First-principles data

slab of Si(111) whose top-layer atoms are each capped with one F, etch step (*Si)2SiF2 + H2O(g) → (*Si)SiF2(OH) + *SiH (H2O breaking the Si-Si back bond; once the site has reacted with 1 F2), 1.15 nm² cell
functional: r2SCAN+rVV10
remark: an adsorbed atom starts beneath the surface; the saddle covers only a later part of the step
change in the cell's outward dipole (at the transition state, from the surface before the step): 0.45 e Å
Hirshfeld charge of the reacting O atom (at the transition state): -0.11 e
Hirshfeld charge of the reacting H atom (at the transition state): 0.15 e